According to r²SCAN+D3(BJ), Re2MoS4SeTe (space group No. 8) has a formation energy referenced to the Cm phases of Mo3S4SeTe and Re3S4SeTe of -33.40 meV atom⁻¹.